Computed values

As1 Bi2 Pt6 (space group C2/m) was studied in r²SCAN, where its absorption of a small sphere in water (400 to 700 nm) equals 12 μm²/μm³ and its absorption of a small sphere in water (700 to 1350 nm) equals 4.3 μm²/μm³.
Within r²SCAN, Co1 Si1 Ta4 (space group P4/mcc) is found to have an absorption of a small sphere in water (400 to 700 nm) of 10 μm²/μm³ and an absorption of a small sphere in water (700 to 1350 nm) of 4.1 μm²/μm³.
Within r²SCAN, CaYCu4Si4 (space group P4/mmm) is found to have an absorption of a small sphere in water (400 to 700 nm) of 17 μm²/μm³ and an absorption of a small sphere in water (700 to 1350 nm) of 8.2 μm²/μm³.
Within r²SCAN, La1 Pt2 Sc3 (space group Pmc2₁) is found to have an absorption of a small sphere in water (400 to 700 nm) of 21 μm²/μm³ and an absorption of a small sphere in water (700 to 1350 nm) of 5.8 μm²/μm³.
La1 Ni2 Y2 (space group C2/c) was studied in r²SCAN, where its absorption of a small sphere in water (400 to 700 nm) equals 16 μm²/μm³ and its absorption of a small sphere in water (700 to 1350 nm) equals 5.3 μm²/μm³.
Ga3 La2 Pt1 (space group Fmmm) was studied in r²SCAN, where its absorption of a small sphere in water (400 to 700 nm) equals 21 μm²/μm³ and its absorption of a small sphere in water (700 to 1350 nm) equals 7.3 μm²/μm³.
Fe2P-type Pt2Ge (space group P-62m) was studied in r²SCAN, where its absorption of a small sphere in water (400 to 700 nm) equals 13 μm²/μm³ and its absorption of a small sphere in water (700 to 1350 nm) equals 3.8 μm²/μm³.
Br2 I1 Sb1 Yb3 (space group P4/mmm) was studied in r2SCAN+rVV10, where its absorption of a small sphere in water (400 to 700 nm) equals 9.4 μm²/μm³ and its absorption of a small sphere in water (700 to 1350 nm) equals 5.3 μm²/μm³.
Ni8Si2As (space group Immm) was studied in r²SCAN, where its absorption of a small sphere in water (400 to 700 nm) equals 22 μm²/μm³ and its absorption of a small sphere in water (700 to 1350 nm) equals 4.3 μm²/μm³.
La3 Ni1 Zn3 (space group Imm2) was studied in r²SCAN, where its absorption of a small sphere in water (400 to 700 nm) equals 21 μm²/μm³ and its absorption of a small sphere in water (700 to 1350 nm) equals 4.8 μm²/μm³.
Within r²SCAN, Cu3 Hf4 Ir2 (space group P3̄m1) is found to have an absorption of a small sphere in water (400 to 700 nm) of 18 μm²/μm³ and an absorption of a small sphere in water (700 to 1350 nm) of 4.7 μm²/μm³.
Y2Ni2Ir5 (space group R-3m) was studied in r²SCAN, where its absorption of a small sphere in water (400 to 700 nm) equals 12 μm²/μm³ and its absorption of a small sphere in water (700 to 1350 nm) equals 3.2 μm²/μm³.
Within r²SCAN, La4 Pd1 Rh3 (space group Pmm2) is found to have an absorption of a small sphere in water (400 to 700 nm) of 13 μm²/μm³ and an absorption of a small sphere in water (700 to 1350 nm) of 4.4 μm²/μm³.
RuPt4 (space group R-3m) was studied in r²SCAN, where its absorption of a small sphere in water (400 to 700 nm) equals 8.9 μm²/μm³ and its absorption of a small sphere in water (700 to 1350 nm) equals 1.5 μm²/μm³.
Within r²SCAN, YNi2P2 (space group P4/nmm) is found to have an absorption of a small sphere in water (400 to 700 nm) of 16 μm²/μm³ and an absorption of a small sphere in water (700 to 1350 nm) of 6.7 μm²/μm³.
Within r²SCAN, Al1 Au4 Cu2 (space group I4/mmm) is found to have an absorption of a small sphere in water (400 to 700 nm) of 25 μm²/μm³ and an absorption of a small sphere in water (700 to 1350 nm) of 2.7 μm²/μm³.